Simulation summary

Formula; Symmetry; Functional; Calculated VBM–CBM gap [eV]
Ba2Ag2ThSe5; C2/m; r2SCAN+rVV10; 1.29